DFT results

Task: estimate the r²SCAN result for CaFe2Al [Pmma].
Answer: ρ × λ (worst axis) 27.8 ×10⁻¹⁶ Ω m² and charge-current spin polarization Pj 61 %

Q: What does r2SCAN+U give for La2ScTiO6 [P2_1/c]?
A: The elastic stiffness constant C44 is 90.9 GPa, the elastic stiffness constant C55 is 71.9 GPa, the elastic stiffness constant C66 is 54.7 GPa, the elastic stiffness constant C15 is 11.2 GPa, the elastic stiffness constant C25 is -16.1 GPa and the elastic stiffness constant C35 is 4.4 GPa.

Q: What does r²SCAN give for Mg8Pd2Si [C2/m]?
A: The plasma frequency is 5.11 eV, the vF,rms is 7.78 ×10⁵ m/s, the bulk resistivity × electron mean free path is 15.3 ×10⁻¹⁶ Ω m², the lowest plasma frequency ωp is 4.49 eV, the maximum plasma energy ħω_p is 5.81 eV and the ρ0λ along the best axis is 11.9 ×10⁻¹⁶ Ω m².

Q: What does r²SCAN give for Mn5NiRh4 [P4/mmm]?
A: The average net Bader charge per Mn atom is 0.77 e, the average net Bader charge per Ni atom is -0.51 e and the average net Bader charge per Rh atom is -0.83 e.

Q: What does r²SCAN give for ThMgIr4 [F-43m]?
A: The ε′(633 nm) is -5.2 and the ε2 at 633 nm is 34.

Task: estimate the r²SCAN result for LaMgPdSi2 [I-4m2].
Answer: per-atom electron population of the occupied Si(3p) states 3.2 and occupied Si 3p band center relative to the Fermi level -2.90 eV

Q: What does r2SCAN+rVV10 give for BaBiBr [P2_1/m]?
A: The nearest-neighbour Bi–Bi distance is 3.08 Å and the dNN(Ba–Br) is 3.36 Å.

Q: What does r2SCAN+rVV10 give for La2BiCuSe5 [Cmc2_1]?
A: The Vzz at the Bi nucleus is -1.96 ×10²¹ V/m², the ηQ(Bi) is 0.60, the size of the Bi NMR quadrupolar coupling CQ is 20.0 MHz, the position of the highest-frequency peak in the bismuth NQR spectrum is 3.24 MHz, the Vzz at the Cu nucleus is 4.14 ×10²¹ V/m² and the ηQ(Cu) is 0.28.